Calculated properties

Formula, Symmetry, System, Theory, Root-mean-square displacement of the atoms from their lattice sites [Å], "Largest principal strain against the perfect crystal at equal volume (in any cell, uncertain by up to 2 points) [%]"
NiSi₂, Fm-3m, "aluminum atoms randomly occupying silicon lattice sites, Si-site fraction 9%, overall site fraction 5.8/100", GGA-PBEsol, 0.04, 0.4
Ru, P6₃/mmc, "zinc atoms randomly occupying ruthenium lattice sites, 12.0 for every 100 atomic sites of the perfect crystal", GGA-PBEsol, 0.04, 0.6